Q: What does mBEEF give for As2 B2 Ga1 Sb1(100) in Imm2 (7.1-Å-thick slab)?
A: The VBM depth below vacuum is 5.01 eV.

Q: What does r2SCAN+D3(BJ) give for Hf2 Pt3 in I4/mmm?
A: The average DOS within approximately ±0.2 eV of the Fermi level is 0.423 states/eV per atom.